Simulation summary

| Compound | Symmetry | System | Method | Formation energy of a surface O vacancy [eV] |
|---|---|---|---|---|
| orthorhombic YFeO3 | Pnma | - | r²SCAN | 3.31 |
| Fe₂GeO₅ | P1̄ | element: O, u: Fe 4 | r2SCAN+U with 4 eV on Fe | 1.99 |
| monoclinic MoGd₂O₆ | - | - | r2SCAN+U | 3.05 |
| V₃KO₇ | Pmmn | element: O | r2SCAN+U | 3.78 |
| ilmenite-type MnGeO3 | R-3 | - | r2SCAN+U | 4.87 |
| ScCuBa₂O₄ | P4/mmm | - | r²SCAN | 4.65 |
| V₂CuO₆ | P1̄ | - | r2SCAN+U | 2.35 |
| VSrO₃ | P4/mbm | - | r2SCAN+U | 3.90 |
| Mo₇La₇O₃₀ | R3̄ | - | r2SCAN+U | 3.91 |
| V₄O₇ | P1̄ | element: O, face: (0 1 1) | r2SCAN+U | 3.70 |
| TiNiNa₂O₄ | P2/m | - | r2SCAN+U | 5.16 |
| PdSr₂O₃ | Immm | - | r²SCAN | 3.35 |
| Ta₃LiO₈ | C2/c | - | r²SCAN | 5.52 |
| Hf3SnO8 | P1 | element: O | r²SCAN | 1.57 |
| NiO₂H | Cm | - | r2SCAN+U | 0.45 |
| orthorhombic VCrO₄ | Cmcm | element: O, face: (0 1 0) | r2SCAN+U | 3.10 |